r²SCAN+rVV10 predicts that the (017) facet of Ba$_{3}$Pt$_{4}$Sb$_{4}$ [Immm, No. 71] has a surface energy of 0.80 J/m². r²SCAN+U+rVV10 predicts that the (100) surface of CuV4O11 [Cm] (remark: may be polar) has a surface energy of 0.80 J/m². r²SCAN+rVV10 predicts that the (001) facet of AsNiSc$_{2}$ [Amm2, No. 38] (non-spin-polarized) has a surface energy of 1.41 J/m². DFT-r2SCAN predicts that the (10$\bar{1}$1) facet of La$_{8}$NbO$_{48}$Sb$_{7}$Ti$_{8}$ [P312, No. 149] has a surface energy of 0.95 J/m². DFT-r2SCAN gives the (111) facet of Ag$_{2}$AlZn$_{2}$ [C2/c, No. 15] a surface energy of 0.90 J/m². r²SCAN+rVV10 predicts that the (10$\bar{2}$) facet of C$_{6}$F$_{6}$N$_{4}$O$_{2}$ [P2$_{1}$/c, No. 14] has a surface energy of 0.13 J/m². DFT-r2SCAN gives the (211) surface of NiIr8 [I4/mmm] (no spin) a surface energy of 2.76 J/m². DFT-r2SCAN predicts that the (11$\bar{2}$0) facet of CdTe$_{5}$Zn$_{4}$ [P3m1, No. 156] has a surface energy of 0.24 J/m².